tantalum(V) nitride (Cmcm, orthorhombic), S_N defect, Wyckoff position 8f, coordinated by 3 Ta at 2.01 Å on average; HSE06; distance from the S atom to its nearest neighbour, Ta (charge +1): 2.36 Å; displacement of the S atom from the lattice site (charge +1): 0.80 Å